MnO2 (Pbcn), double counting: following, bands: pbesol, kelvin: 600, wavelength: 633 / PBEsol+DMFT at 600 K with no U on the anions / gap of the paramagnet in DMFT's optics 1.2 eV / reflectance at 633 nm by DMFT 33 % / absorption coefficient at 633 nm by DMFT 17.8 per μm / photon energy at which an insulator's absorption reaches 5 per μm by DMFT 1.4 eV / solar absorptance of a 200 nm film by DMFT 67 % [experimental value: MnO2 (phase not stated): band gap = 0.25 eV]
FeRh2O4 (I41/amd, #141), double counting: following, bands: pbesol, kelvin: 600, wavelength: 633 / PBEsol+DMFT at 600 K with no U on the anions / gap of the paramagnet in DMFT's optics 0.6 eV / reflectance at 633 nm by DMFT 29 % / absorption coefficient at 633 nm by DMFT 15.8 per μm / photon energy at which an insulator's absorption reaches 5 per μm by DMFT 1.3 eV / solar absorptance of a 200 nm film by DMFT 76 %
ilmenite nickel(II) titanate (R-3, #148), double counting: following, bands: r2scan, kelvin: 600, wavelength: 633 / r2SCAN+DMFT at 600 K with no U on the anions / gap of the paramagnet in DMFT's optics 3.2 eV / reflectance at 633 nm by DMFT 17 % / absorption coefficient at 633 nm by DMFT 0.0 per μm / photon energy at which an insulator's absorption reaches 5 per μm by DMFT 3.2 eV / solar absorptance of an insulator's 200 nm film by DMFT 4 %
trirutile Ta2VO6, double counting: following, bands: r2scan, kelvin: 600, wavelength: 633 / r2SCAN+DMFT at 600 K with no U on the anions / gap of the paramagnet in DMFT's optics 1.9 eV / reflectance at 633 nm by DMFT 18 % / absorption coefficient at 633 nm by DMFT 0.8 per μm / photon energy at which an insulator's absorption reaches 5 per μm by DMFT 2.3 eV / solar absorptance of a 200 nm film by DMFT 25 %
MnRh2O4 (Fd-3m), double counting: following, bands: pbesol, kelvin: 600, wavelength: 633 / PBEsol+DMFT at 600 K with no U on the anions / gap of the paramagnet in DMFT's optics 1.6 eV / reflectance at 633 nm by DMFT 29 % / absorption coefficient at 633 nm by DMFT 8.8 per μm / photon energy at which an insulator's absorption reaches 5 per μm by DMFT 1.8 eV / solar absorptance of an insulator's 200 nm film by DMFT 47 %
MnPdO4 (P2/c), double counting: following, bands: pbesol, kelvin: 600, wavelength: 633 / PBEsol+DMFT at 600 K with no U on the anions / gap of the paramagnet in DMFT's optics 0.6 eV / reflectance at 633 nm by DMFT 38 % / absorption coefficient at 633 nm by DMFT 30.3 per μm / photon energy at which an insulator's absorption reaches 5 per μm by DMFT 0.8 eV / solar absorptance of an insulator's 200 nm film by DMFT 92 %
VWO4 (Cmmm, #65), double counting: following, bands: r2scan, kelvin: 600, wavelength: 633 / r2SCAN+DMFT at 600 K with no U on the anions (remark: as a metal, which may be false) / gap of the paramagnet in DMFT's optics 0.0 eV / reflectance at 633 nm by DMFT 24 % / absorption coefficient at 633 nm by DMFT 9.4 per μm / weight of the conductivity under 0.5 eV by DMFT, as a share of the bands' 3 % / solar absorptance of a metal's flat surface by DMFT 78 % / daylight transmittance of a metal's 10 nm film by DMFT 63 %
YTiO3 (Pnma), double counting: following, bands: r2scan, kelvin: 600, wavelength: 633 / r2SCAN+DMFT at 600 K with no U on the anions (remark: as a metal, which may be false) / gap of the paramagnet in DMFT's optics 0.0 eV / reflectance at 633 nm by DMFT 11 % / absorption coefficient at 633 nm by DMFT 4.6 per μm / weight of the conductivity under 0.5 eV by DMFT, as a share of the bands' 7 % / solar absorptance of a metal's flat surface by DMFT 88 % / daylight transmittance of a metal's 10 nm film by DMFT 90 % [experimental value: YTiO3 (phase not stated): band gap = 1.0 eV (Mott insulating phase, approximate)]
CsNiO2 (I-42d, #122), double counting: following, bands: r2scan, kelvin: 600, wavelength: 633 / r2SCAN+DMFT at 600 K with no U on the anions (remark: as a metal, which may be false) / gap of the paramagnet in DMFT's optics 0.0 eV / reflectance at 633 nm by DMFT 49 % / absorption coefficient at 633 nm by DMFT 36.8 per μm / weight of the conductivity under 0.5 eV by DMFT, as a share of the bands' 88 % / solar absorptance of a metal's flat surface by DMFT 55 % / daylight transmittance of a metal's 10 nm film by DMFT 76 %
MnPtO4 (P2/c, #13), double counting: following, bands: pbesol, kelvin: 600, wavelength: 633 / PBEsol+DMFT at 600 K with no U on the anions / gap of the paramagnet in DMFT's optics 0.7 eV / reflectance at 633 nm by DMFT 35 % / absorption coefficient at 633 nm by DMFT 22.4 per μm / photon energy at which an insulator's absorption reaches 5 per μm by DMFT 1.1 eV / solar absorptance of an insulator's 200 nm film by DMFT 81 %
Ni5SiO8 (C2/m, #12), double counting: following, bands: r2scan, kelvin: 600, wavelength: 633 / r2SCAN+DMFT at 600 K with no U on the anions (remark: as a metal, which may be false) / gap of the paramagnet in DMFT's optics 0.0 eV / reflectance at 633 nm by DMFT 20 % / absorption coefficient at 633 nm by DMFT 18.1 per μm / weight of the conductivity under 0.5 eV by DMFT, as a share of the bands' 12 % / solar absorptance of a metal's flat surface by DMFT 79 % / daylight transmittance of a metal's 10 nm film by DMFT 69 %
FePdPtTiO6 (Cccm, #66), double counting: following, bands: pbesol, kelvin: 600, wavelength: 633 / PBEsol+DMFT at 600 K with no U on the anions (remark: as a metal, which may be false) / gap of the paramagnet in DMFT's optics 0.0 eV / reflectance at 633 nm by DMFT 30 % / absorption coefficient at 633 nm by DMFT 14.7 per μm / weight of the conductivity under 0.5 eV by DMFT, as a share of the bands' 18 % / solar absorptance of a metal's flat surface by DMFT 71 % / daylight transmittance of a metal's 10 nm film by DMFT 54 %
Ta2V4O9 (P-3c1, #165), double counting: following, bands: r2scan, kelvin: 600, wavelength: 633 / r2SCAN+DMFT at 600 K with no U on the anions / gap of the paramagnet in DMFT's optics 1.9 eV / reflectance at 633 nm by DMFT 19 % / absorption coefficient at 633 nm by DMFT 2.7 per μm / photon energy at which an insulator's absorption reaches 5 per μm by DMFT 2.2 eV / solar absorptance of a 200 nm film by DMFT 32 %
CoFe3Rh8O16 (P-4m2), double counting: following, bands: pbesol, kelvin: 600, wavelength: 633 / PBEsol+DMFT at 600 K with no U on the anions / gap of the paramagnet in DMFT's optics 0.8 eV / reflectance at 633 nm by DMFT 29 % / absorption coefficient at 633 nm by DMFT 13.7 per μm / photon energy at which an insulator's absorption reaches 5 per μm by DMFT 1.5 eV / solar absorptance of a 200 nm film by DMFT 71 %
NiVO3 (P-1, #2), double counting: following, bands: r2scan, kelvin: 600, wavelength: 633 / r2SCAN+DMFT at 600 K with no U on the anions (remark: as a metal, which may be false) / gap of the paramagnet in DMFT's optics 0.0 eV / reflectance at 633 nm by DMFT 21 % / absorption coefficient at 633 nm by DMFT 8.1 per μm / weight of the conductivity under 0.5 eV by DMFT, as a share of the bands' 21 % / daylight transmittance of a metal's 10 nm film by DMFT 65 %
Nb5V4O12 (Pmn21, #31), double counting: following, bands: r2scan, kelvin: 600, wavelength: 633 / r2SCAN+DMFT at 600 K with no U on the anions / gap of the paramagnet in DMFT's optics 1.3 eV / reflectance at 633 nm by DMFT 34 % / absorption coefficient at 633 nm by DMFT 23.3 per μm / photon energy at which an insulator's absorption reaches 5 per μm by DMFT 1.4 eV / solar absorptance of an insulator's 200 nm film by DMFT 66 %
chromium dioxide (Cmcm, #63), double counting: following, bands: r2scan, kelvin: 600, wavelength: 633 / r2SCAN+DMFT at 600 K with no U on the anions (remark: as a metal, which may be false) / gap of the paramagnet in DMFT's optics 0.0 eV / reflectance at 633 nm by DMFT 19 % / absorption coefficient at 633 nm by DMFT 16.9 per μm / weight of the conductivity under 0.5 eV by DMFT, as a share of the bands' 35 % / solar absorptance of a metal's flat surface by DMFT 76 % / daylight transmittance of a metal's 10 nm film by DMFT 72 %